Calculated properties

When W/Pt(111) (single W adatom, 0.25 ML I) is calculated with DFT-PBEsol (remark: not checked against measurements; it has partly or wholly broken a bond of the surface; the added element's arrangement is assumed), the Ed (hopping, easiest direction) is 0.327 eV. We ran DFT-PBEsol on a S monomer on Cu(110) (remark: the same calculation in r2SCAN+rVV10 missed its lab check on barriers) and found that its Ed (hopping, easiest direction) is 0.385 eV and its hopping diffusion barrier E_hop along the next-easiest direction after the easiest is 1.063 eV.